First-principles data

formula & symmetry & system & theory & remark & result \\
\hline
MgTa$_{4}$Rh$_{5}$ & P4/mmm & (1 0 1)-oriented surface, 11.4 Å film & DFT-PBEsol & - & calculated bandgap 0.00 eV \\
TiNb2Cu12 & I4/m & - & r2SCAN+rVV10 & - & density of states within about 0.4 eV of the Fermi energy 0.542 states/eV per atom \\
ordered Zr$_{0.4}$Ti$_{0.6}$C & R$\bar{3}$m & - & HISS & - & density of states within about 0.4 eV of the Fermi energy 0.090 states/eV per atom \\
K$_{2}$Na$_{2}$HgAs$_{2}$ & R$\bar{3}$m & (11$\bar{2}$0)-oriented surface, 8.0 Å film & BLYP & - & E$_{vac}$ − E$_{CBM}$ 1.87 eV \\
Mg$_{5}$Ga$_{4}$Al$_{4}$ & I4/m & - & SevenNet-l3i5 (machine-learned potential) & - & G$_{H}$ 11.39 GPa; E$_{Hill}$ 31.74 GPa; stiffness matrix element C11 69.16 GPa; stiffness matrix element C12 37.54 GPa; stiffness matrix element C13 42.67 GPa; stiffness matrix element C33 64.78 GPa \\
In$_{6}$AlSb$_{7}$ & I$\bar{4}$m2 & neutral In vacancy (site 2 of 3), 28-atom cell, from the pure elements & optB88-vdW & doubtful: it includes the strain energy of another functional's geometry & formation energy 1.83 eV \\
In$_{2}$TiF$_{6}$ & C2/m & (0 1 0)-oriented surface, 7.5 Å film & HSEsol & - & E$_{vac}$ − E$_{CBM}$ 3.93 eV \\
LaScAl$_{2}$O$_{6}$ & Imm2 & (1 0 0)-oriented surface, 5.3 Å film & DFT-PBEsol & doubtful: the cells may differ in a second way, such as a distortion that only some of them made, so their differences needn't come from the stated change & E$_{vac}$ − E$_{VBM}$ 5.03 eV \\
RuPdO$_{4}$ & Cmmm & (1 0 0)-oriented surface, 9.5 Å film & DFT-r2SCAN & - & work function φ 6.57 eV \\
Ca$_{2}$CuGe$_{2}$ & C2/m & (0 1 0)-oriented surface, 8.6 Å film & DFT-HSE06 & - & work function φ 3.28 eV \\
NiAs-type aluminium arsenide & - & Na atom occupying an Al lattice site, 1 in 18 & DFT-PBEsol & - & density of states within about 0.4 eV of the Fermi energy 0.319 states/eV per atom \\
Pb$_{2}$CdTeSe$_{2}$ & C2 & - & DFT-r2SCAN & - & V/N 29.2 Å³/atom \\
Zr$_{3}$Co$_{2}$PtAl$_{3}$ & P$\bar{6}$2m & (10$\bar{1}$0)-oriented surface, 12.0 Å film & rVV10 & - & density of states within about 0.2 eV of the Fermi energy 0.784 states/eV per atom \\
V$_{2}$NiRh & Cmcm & - & DFT-PBEsol & - & density of states within about 0.4 eV of the Fermi energy 1.090 states/eV per atom; ΔE$_{mix}$ vs. Cmmm VRh and Cmmm VNi 11.14 meV per atom \\
NaCaCoH$_{6}$ & F$\bar{4}$3m & (1 1 0)-oriented surface, 4.9 Å film & DFT-HSE06 & - & E$_{vac}$ − E$_{CBM}$ 1.51 eV \\
rock salt lead monotelluride & - & Pt atom occupying a Pb lattice site, 1 in 16 & PET-OMat-S (machine-learned potential) & - & energy of substitution 1.61 eV \\